Compound & Symmetry & Theory & Result \\
\hline
BaCaPdAg & R3m, rhombohedral & r2SCAN & average Bader volume of Ba 31.5 Å³; average Bader volume of Ca 16.3 Å³; average Bader volume of Pd 36.8 Å³; average Bader volume of Ag 35.6 Å³ \\
MgMo₂O₂(PO₄)₂ & P1̄, triclinic & HSE06 & calculated smallest direct gap 1.94 eV \\